When the band of the Si-O stretch of O bonded to Ge and Si (mixed with the bend of OH bonded to Ge; Ge-O stretch of O bonded to Ge and Si; 2 modes per cell) at the reacting site before the step Ge-O-H* + Hf(NMe2)4 → Ge-O-Hf(NMe2)3* + HNMe2 (earlier: GeCl4 binds at O-H and loses Cl as HCl, then H2O replaces the grafted group's Cl with OH, releasing HCl (three times)) on α-cristobalite SiO2(101) surface with 4.9 single silanol groups per nm² (in-plane cell area of 1.6 nm²) is calculated with r2SCAN+rVV10 (remark: not checked against measurements), the infrared intensity per cell for polarization perpendicular to the surface is 330 km/mol. When a Ga vacancy near the interface of SiO2 on the polar faces of Al0.25Ga0.75N (3.9 Å into the Al0.25Ga0.75N from interface 2, the N face, (000-1), of Al0.25Ga0.75N against SiO2, at a site bonded to 4 N, Fermi level at the VBM of Al0.25Ga0.75N, against α-Ga) is calculated with HISS (remark: one site in one model; a hybrid's energy for a metal is a doubtful reference; not checked against measurements), the E_form(q = 0) is 7.95 eV and the E_form(q = -1) is 9.78 eV. We ran r2SCAN+rVV10//rev-vdW-DF2 on CpH adsorbed on Ir(100) (remark: the same calculation in rev-vdW-DF2 missed its lab check on binding energies) and found that its harmonic free energy of adsorption at 10 Pa and 200 °C is -2.02 eV, its harmonic free energy of adsorption at 10 Pa and 300 °C is -1.72 eV and its harmonic free energy of adsorption at 10 Pa and 400 °C is -1.43 eV. We ran PBEsol on r2SCAN geometries on Re migration by the interstitial mechanism in Ti3SiC2 (P63/mmc) (remark: not checked against measurements) and found that its Em in the (001) plane is 1.28 eV, its upper bound on the barrier to 3D long-range migration, Em is 8.51 eV and its dissolution energy of Re at the rate-limiting saddle point (reference: bulk rhenium) is 3.21 eV. When the pre-reactive complex in the gas-phase reaction of VCl4 with HN(CH3)2 forming V(N(CH3)2)Cl3 and HCl (total electron spin 1/2) is calculated with ωB97X-D3(BJ), the vanadium–chlorine distance for the bond that the reaction cleaves is 2.16 angstrom, the Mayer bond order for the vanadium–chlorine bond that undergoes cleavage in the reaction is 1.10, the hydrogen–nitrogen distance for the bond that the reaction cleaves is 1.02 angstrom, the Mayer bond order for the hydrogen–nitrogen bond that undergoes cleavage in the reaction is 0.94, the r_V–N (bond formed during the reaction) is 2.24 angstrom and the bond order (Mayer) of the V–N bond formed on going from reactants to products is 0.44. We ran DFT (r2SCAN) on an interstitial tin atom (Sn_i) in InP (minimum-energy geometry along the jump path) (remark: a rival form or path lies close; this method missed its lab check) and found that its relaxation volume of the defect with charge 0 is 35.8 Å^3. We ran DFT (r2SCAN) on diffusion of the pair of substitutional Ti and a vacancy on Al sites along the Σ3 (111)[1-10] symmetric tilt grain boundary in CsCl-type IrAl (remark: not checked against measurements) and found that its ΔE_seg (reference: same defect in bulk IrAl, negative = segregation favored) is 0.87 eV. When the aqueous conversion of [Zr(C5H8NO2)(OH)3(H2O)] (distorted octahedral, singlet, ligand bound by 1 amine N and 1 carboxyl O) to [Zr(C5H8NO2)(OH)3(H2O)2] (pentagonal bipyramidal, singlet, ligand bound by 1 amine N and 1 carboxyl O) (balanced by liquid water; ligand, in any protonation state: L-prolinate) is calculated with LC-ωPBE-D3(BJ)/SMD//B3LYP-D4 with no outer waters (remark: not checked against measurements), the ΔG°(25 °C) is 35.8 kJ/mol. When aqueous [Ag(C2O4)(OH)]²⁻ (linear, singlet, ligand bound by 1 carboxyl O; ligand, in any protonation state: oxalate) is calculated with B3LYP-D4/C-PCM with 12 explicit outer waters, the mean length of the Ag–O bonds to the ligand's carboxyl donors is 2.139 angstrom, the mean Ag–O(hydroxido) bond length is 2.104 angstrom, the number of hydrogen bonds accepted from the solute by outer-shell water molecules is 0.00 and the no. of H-bonds accepted from outer H₂O is 9. When an O atom (neighbours Zn at 1.90 Å (which has 4 O), Zn at 1.98 Å (4 O), Zn at 2.04 Å (4 O), Zn at 2.05 Å (5 O)) in a-In-Zn-O (cation ratio In:Zn = 1:3) (defect-free quenched configuration #5, spectral broadening 1 eV, measured ZnO peak used as the energy calibration standard) is calculated with r2SCAN with half a core hole (remark: such values missed their lab check; a learned potential made the glass), the photon energy at which the O K-edge absorption cross section first reaches 0.25 Mb is 531.82 eV, the centroid energy of the O K-edge absorption spectrum between 528 and 548 eV is 538.91 eV, the X-ray absorption peak energy Ep (O K edge, 1st of 3 peaks) is 536.5 eV, the energy of the 2nd of 3 maxima in the oxygen K-edge X-ray absorption spectrum is 539.9 eV and the E_peak (O K-edge absorption, peak 3 of 3) is 546.6 eV. When an O atom (bonded to 2 In and 2 Ga; 3.02 Å from the defect) at interstitial H (charge -1; as H on metal; nearest metals In at 1.9 Å, In at 2.0 Å, Ga at 3.2 Å, Ga at 3.2 Å and In at 3.5 Å) in amorphous In-Ga oxide (In:Ga = 1:2) is calculated with HSE06 on r2SCAN geometries (remark: such values missed their lab check; a learned potential made the glass; usually not the lowest form at this charge; includes a lasting rearrangement of the glass), the oxygen-17 quadrupolar coupling C_Q is 2.50 MHz. We ran HSE06//r2SCAN+rVV10 on initially bare 4H-SiC(11-20), after adsorbing 3.7 I per nm² (1.07 nm² cell) (remark: r2SCAN+rVV10 missed its lab check on level shifts) and found that its ΔE_vac vs. the unmodified surface (referenced to the potential deep in the slab) is -0.17 eV. We ran RPBE-D3//r2SCAN+rVV10 on acetic acid adsorbed on fluorinated α-Al2O3(1-102), with 8.2 terminal F and 8.2 bridging F per nm² (coverage 0.82 per nm², intact) (remark: not checked against measurements; the surface is metastable, as it has a lower form; a bond of the surface opens) and found that its adsorption energy, negative when adsorption is favourable is -1.97 eV. We ran DFT (r2SCAN) on a Zn atom (bonded to 4 O; 3.94 Å from the defect) at an O vacancy holding one H (charge -1; as H on metal; the missing O was bonded to 1 In, 1 Ga and 1 Zn; nearest metals Zn at 1.7 Å, Ga at 1.7 Å, In at 2.3 Å, In at 2.8 Å and Zn at 3.2 Å) in amorphous mixed oxide of indium, gallium and zinc in the atomic proportions 2:1:3 (remark: such values missed their lab check; a learned potential made the glass; it may ionize in a larger cell; metals trap two of the electrons, and in HSE06 such forms are almost never as stable as charge +1; the sign means little, as η is near 1) and found that its nuclear quadrupole coupling constant C_Q of ⁶⁷Zn is 11.9 MHz and its asymmetry parameter η of the electric field gradient tensor is 0.94. We ran hybrid DFT (HSE06) on a strontium–strontium defect pair (SrHf–SrHf) in ferroelectric orthorhombic HfO2 (charge -1, spin 1/2, about C1 symmetry, nucleus: Hf with 7 O at 2.04 to 2.22 Å, 2.1 Å from the atom with the most spin) (remark: the electron may be partly the host's own; the isotropic part lacks core polarization) and found that its principal component of A(¹⁷⁷Hf) with the smallest absolute value is -22.6 MHz, its ¹⁷⁷Hf HFC principal value Aii (second largest in magnitude) is -24.7 MHz and its largest-magnitude principal value of the ¹⁷⁷Hf hyperfine tensor is -26.6 MHz. When the reaction MoO2Cl2* → MoOCl2* + O* on Si-terminated tetragonal MoSi2(112) precovered with 6.5 CH3 per nm² (in-plane cell area 1.24 nm²) is calculated with rev-vdW-DF2 (remark: this method missed its lab check on clean surfaces' barriers; the layer has a lower arrangement that the search missed; the surface itself rearranges; the layer rearranges into a higher form than its reference, and a lower one may exist; may include a further rebuilding of the surface), the energy of the activated complex relative to the reactant in the gas phase is -1.94 eV and the transition-state destabilization relative to the clean surface, both energies referenced to the gas (positive = less stable) is 0.63 eV. We ran r2SCAN+rVV10 on one Hf atom on free-standing monolayer 1T-HfS2 with two S vacancies, one in each face and as close as they can be (remark: this method missed its lab check) and found that its transition-state energy relative to the isolated atom, for passage through the sheet is -3.64 eV, its formation energy of the pass-through transition state, referenced to bulk Hf is 3.05 eV and its ETS for penetration vs. adatom on the pristine sheet is 1.13 eV. When an In atom (bonded to 6 O at 2.07 to 2.33 Å) in a-In-Zn-O (cation ratio In:Zn = 1:2) (pristine, quenched model 3) is calculated with r2SCAN with semicore states (remark: such values missed their lab check, which had only other elements; a learned potential made the glass), the C_Q(¹¹⁵In) is 222 MHz. When Ga on Hf's site next to W on Hf's site in HfZrO4 (Pc) (polar orthorhombic phase, Hf and Zr in alternate (001) planes, charge -2, spin 3/2, about C1 symmetry, nucleus: O with 1 Zr at 2.11 Å, 1 Hf at 2.12 Å and 1 W at 2.12 Å, 2.12 Å from the atom with the most spin) is calculated with hybrid DFT (HSE06), the ¹⁷O isotropic hyperfine coupling constant is 1.41 MHz, the ¹⁷O anisotropic hfi parameter (A∥ − a)/2 is 1.57 MHz, the Voronoi spin population of the atom is 0.091 electrons, the local s-channel spin population (PAW-sphere projection) is -0.001 electrons and the p contribution to the site's PAW-sphere spin magnetisation is 0.016 electrons. When CH3C(CH)N adsorbed on the Al/Cu-terminated (101) surface of θ-CuAl2 is calculated with optB88-vdW//rev-vdW-DF2 (remark: the same calculation in rev-vdW-DF2 missed its lab check; the surface itself rearranges), the energy of formation from CH4(g), NH3(g) and H2(g) is 2.41 eV. We ran transition-state theory with Eckart tunneling on ωB97M-V//ωB97X-D3(BJ) (ωB97X-V for some structures) on the exchange reaction WCl6(g) + Al(N(CH3)2)3(g) → W(N(CH3)2)Cl5(g) + Al(N(CH3)2)2Cl(g) (remark: not checked against measurements) and found that its log10 per-collision reaction probability (HPL, 100 °C) is -7.0, its log10 per-collision reaction probability (HPL, 200 °C) is -6.7, its log10 per-collision reaction probability (HPL, 300 °C) is -6.5 and its log10 per-collision reaction probability (HPL, 400 °C) is -6.3. When Re on Ta's site in ferroelectric LiTaO3 (R3c) is calculated with DD-RSH-CAM (remark: spin-orbit coupling matters here, and is left out; a charge may not be stable; less sure for a partly filled d or f shell), the (-/2-) level relative to the valence band maximum is 6.06 eV and the (-/2-) level's depth below the conduction band minimum is 0.48 eV. We ran DFT (r2SCAN) on AlAs (F-43m) (under a constant hydrostatic pressure of 8 GPa, in shear on (111) along [11-2], other stresses relaxed, stress and strain counted from the hydrostatic state) and found that its strain enthalpy at 42% shear strain is 210.2 meV/atom. When an O vacancy holding one H (charge 0; as H on metal; the missing O was bonded to 1 Ga and 3 Zn; nearest metals Zn at 1.6 Å, Ga at 1.9 Å, Zn at 2.3 Å, Zn at 2.3 Å and Ga at 3.2 Å) in a-Ga-Zn-O (cation ratio Ga:Zn = 1:5) is calculated with HSE06 on r2SCAN geometries (remark: not checked against measurements; a learned potential made the glass; it may ionize in a larger cell; this form is never the stable one in HSE06), the rms width of the whole ESR spectrum from In, Ga and H hyperfine coupling is 114.2 mT, the second-moment width √M2 of the full In, Ga and H ESR hyperfine envelope omitting the nucleus with the largest share of M2 is 4.0 mT and the spin-density participation ratio normalised to a cell of about 150 atoms is 0.033.